## Li10B14O25Br2 [F23]
r²SCAN+SOC results
r2SCAN Eg w/ SOC: 6.80 eV

## Bi2MgTiO6 [P1]
r²SCAN+SOC results
r2SCAN Eg w/ SOC: 2.44 eV

## ordered Rb0.5Na0.5At [R-3m]
r²SCAN+SOC results
r2SCAN Eg w/ SOC: 2.50 eV

## Rb2GeSe3 [C2/m]
r²SCAN+SOC results
r2SCAN Eg w/ SOC: 1.83 eV

## RbTlCdO2 [C2/m]
r²SCAN+SOC results
r2SCAN Eg w/ SOC: 1.52 eV

## RbLi2BiI6 [R-3]
r²SCAN+SOC results
r2SCAN Eg w/ SOC: 2.19 eV

## PbSO4 [Pnma]
r²SCAN+SOC results
r2SCAN Eg w/ SOC: 4.34 eV

## K2NaH2Cl [P4/mmm]
r²SCAN+SOC results
r2SCAN Eg w/ SOC: 2.95 eV

## BiMgTaO5 [P21/c]
r²SCAN+SOC results
r2SCAN Eg w/ SOC: 3.84 eV

## Ac2MgN2I2 [I4/mmm]
r²SCAN+SOC results
r2SCAN Eg w/ SOC: 0.90 eV

## AgIn5Se4S4 [P-42m]
r²SCAN+SOC results
r2SCAN Eg w/ SOC: 0.67 eV

## Ca3Y2UAs6 [C2/m]
r²SCAN+SOC results
r2SCAN Eg w/ SOC: 0.60 eV